Computed values

CdZnSe2 (Pmn21), self-trapped hole / r2SCAN+rVV10 (remark: no self-trapped carrier was found) / energy gain of the trapped state over the delocalized state 0.00 eV
double perovskite La2ZnTiO6, self-trapped hole (STH) / r²SCAN / energy gain of the trapped state over the delocalized state 0.32 eV / E_t − E_v 1.04 eV / energy cost of the lattice distortion 0.72 eV
MgCdTe2 (Pmn21), self-trapped hole / r2SCAN+rVV10 (remark: no self-trapped carrier was found) / energy gain of the trapped state over the delocalized state 0.00 eV
AgScSe2 (P-3m1), electron self-trapping / r²SCAN (remark: no self-trapped carrier was found) / energy gain of the trapped state over the delocalized state 0.00 eV
Sr2P6O17 (P2_1), self-trapped hole (STH) / r²SCAN / energy gain of the trapped state over the delocalized state 1.26 eV / E_t − E_v 2.84 eV / energy cost of the lattice distortion 1.58 eV
CaMgGe (Pnma), electron self-trapping / r²SCAN (remark: no self-trapped carrier was found) / energy gain of the trapped state over the delocalized state 0.00 eV
BiIrSe (P213), self-trapped hole / r²SCAN (remark: no self-trapped carrier was found) / energy gain of the trapped state over the delocalized state 0.00 eV
TiFeRuSi (F-43m), self-trapped hole / r²SCAN (remark: no self-trapped carrier was found) / energy gain of the trapped state over the delocalized state 0.00 eV
Sn2O(SO4) (P-42_1c), electron self-trapping / r²SCAN / energy gain of the trapped state over the delocalized state 0.81 eV / level position below the CBM 2.50 eV / energy cost of the lattice distortion 1.69 eV
Sr5P8 (C2/m), self-trapped hole (STH) / r2SCAN+rVV10 (remark: no self-trapped carrier was found) / energy gain of the trapped state over the delocalized state 0.00 eV
M'-YTaO4 (P2/c), self-trapped hole / r²SCAN / energy gain of the trapped state over the delocalized state 0.50 eV / E_t − E_v 1.87 eV / energy cost of the lattice distortion 1.37 eV
C22H34Cu2I2O4S4 (C2/m), self-trapped hole (STH) / r2SCAN+rVV10 / energy gain of the trapped state over the delocalized state 0.10 eV / E_t − E_v 0.24 eV / energy cost of the lattice distortion 0.14 eV
3R beta-CuSCN, self-trapped hole (STH) / r²SCAN (remark: no self-trapped carrier was found) / energy gain of the trapped state over the delocalized state 0.00 eV
HgCd3Se4 (P-43m), electron self-trapping / r2SCAN+rVV10 (remark: no self-trapped carrier was found) / energy gain of the trapped state over the delocalized state 0.00 eV
Ag10Si3S11 (P-1), self-trapped hole (STH) / r²SCAN (remark: no self-trapped carrier was found) / energy gain of the trapped state over the delocalized state 0.00 eV
LaAsO4 (I4_1/a), electron self-trapping / r²SCAN / energy gain of the trapped state over the delocalized state 1.19 eV / level position below the CBM 3.41 eV / energy cost of the lattice distortion 2.22 eV / hopping barrier 0.74 eV
beta-GeSe2 (P21/c), self-trapped electron / r2SCAN+rVV10 / energy gain of the trapped state over the delocalized state 0.03 eV / level position below the CBM 0.73 eV / energy cost of the lattice distortion 0.70 eV
anticotunnite Li2O, electron self-trapping / r²SCAN / energy gain of the trapped state over the delocalized state 0.82 eV / level position below the CBM 3.01 eV / energy cost of the lattice distortion 2.19 eV
Y2O2Te (I4/mmm), self-trapped hole / r²SCAN (remark: no self-trapped carrier was found) / energy gain of the trapped state over the delocalized state 0.00 eV
Cs5Nb2S4Cl9 (Immm), electron self-trapping / r2SCAN+rVV10 / energy gain of the trapped state over the delocalized state 0.69 eV / level position below the CBM 2.04 eV / energy cost of the lattice distortion 1.35 eV / hopping barrier 0.40 eV
cubic Y2O3 (Ia-3), self-trapped electron / r²SCAN (remark: the carrier may be free) / energy gain of the trapped state over the delocalized state 0.41 eV / level position below the CBM 1.69 eV / energy cost of the lattice distortion 1.28 eV
NZP-type SrZr4(PO4)6, electron self-trapping / r²SCAN / energy gain of the trapped state over the delocalized state 0.99 eV / level position below the CBM 2.15 eV / energy cost of the lattice distortion 1.16 eV
ZrTiO4 (P2/c), self-trapped electron / r²SCAN / energy gain of the trapped state over the delocalized state 0.45 eV / level position below the CBM 1.20 eV / energy cost of the lattice distortion 0.75 eV / hopping barrier 0.17 eV
B1 AlN, electron self-trapping / r²SCAN (remark: no self-trapped carrier was found) / energy gain of the trapped state over the delocalized state 0.00 eV